Calculated properties

wurtzite zinc telluride
functional: Stillinger-Weber (force field)
G_VRH: 20.11 GPa
Young's modulus (Voigt–Reuss–Hill average): 53.35 GPa
C11: 79.43 GPa
C12: 38.49 GPa
C13: 35.94 GPa
C33: 81.79 GPa
observed: ZnTe (F-43m): shear modulus 23 GPa (polycrystal, 298 K), Young's modulus 61.1 GPa